With r2SCAN+rVV10, we obtain for a shorted capacitor of wurtzite Al0.67Sc0.33N (0001) between Pt(111) electrodes (12 cation planes thick, ordered alloy with zigzag chains of the rarer cation, fcc Pt strained to fit the film, abrupt single-domain model) (remark: the same calculation in HSE06 missed its lab check) a Φ_n (P pointing away from the interface) of 1.86 eV, an electron injection barrier at the electrode to which the polarization points of 2.19 eV, a p-type Schottky barrier with polarisation pointing away from the interface of 1.46 eV and a hole injection barrier at the electrode to which the polarization points of 1.14 eV. With DD-PBE0 on HSE06 geometries, we obtain for the P–O complex (P(Si)–O(i)) in β-silicon nitride (charge 0, spin 1/2, about Cs symmetry, nucleus: Si with 4 N at 1.72 to 1.73 Å, 1.72 Å from the atom with the most spin, mean of 2 alike) (remark: the isotropic part lacks core polarization) an isotropic HFCC of ²⁹Si of 32.1 MHz and an anisotropic ²⁹Si hyperfine constant b (A∥ = a + 2b) of 0.67 MHz. Calculations on the reaction [C5H14NSi]* + HfCl4 → Cl* + [C5H14NSi]HfCl3* at a full inhibitor layer of (dimethylamino)trimethylsilane (bound by SiMe3(NMe2) → SiC5H14N* + ½ H2; 0.9 per nm²) on bare NiSi(010) slab cut from the Pnma cell with b as its shortest edge (1.13 nm² cell) with r2SCAN+rVV10 (remark: not checked against measurements; the slab has a lower form) yield a saddle-point energy relative to the isolated reactants of 0.79 eV, an activation barrier from the adsorbed state of 2.54 eV and a reaction energy before product desorption, relative to the separated reactants of 0.31 eV. Calculations on an O atom (bonded to 3 Ga; 2.85 Å from the defect) at an O vacancy holding two H (charge +2; as one H on metal and a hydroxyl; the missing O was bonded to 3 Ga; nearest metals Ga at 1.8 Å, Ga at 1.9 Å, Ga at 2.2 Å, Ga at 2.8 Å and Ga at 2.9 Å) in a-Ga2O3 with r²SCAN (remark: such values missed their lab check; a learned potential made the glass) yield a ¹⁷O quadrupolar coupling constant C_Q of 6.26 MHz and an EFG asymmetry parameter η of 0.38.